DFT results

crystal, symmetry, method, remark, net magnetic moment μ [μB per atom]
NiLaKN₂, C2/m, r2SCAN, the magnetic order is undecided, 0.1